δ-TiN (110), 7.4 Å thick film
functional: DFT (PBE)
electron work function: 3.07 eV
experiment: TiN (Fm-3m): work function 4.5 eV

SC16 GaAs (001) (Pa-3), 7.1 Å thick film
functional: PET-OMAD-S (machine-learned potential)
surface energy σ: 0.35 J m⁻²
experiment: GaAs (zinc-blende, F-43m): surface energy 0.86 J/m² ((110) face)

monoclinic TaTiS2Se2 (C2/m), free-standing 2D crystal, 2L
functional: DFT (PBE)
density of electronic states g(E) within roughly 0.2 eV on either side of the Fermi level: 0.437 states/eV per atom

MoTe2 (P21/m), sheet, 1 layer
functional: DFT-LDA
density of electronic states g(E) within roughly 0.2 eV on either side of the Fermi level: 0.263 states/eV per atom